[PBE0-D3(BJ) on r²SCAN+rVV10 geometries] amorphous GeO2, reaction Ge-O + HCl → Ge-Cl + H-O of one molecule with one Ge-O bond, at the bond with the lowest transition state found (remark: barely checked against measurements; a learned potential made the glass; probably about 0.2 eV too low, to judge by coupled cluster on molecules; a higher saddle may lie on the way): ΔE‡ relative to the molecule's lowest minimum beside the bond = 0.56 eV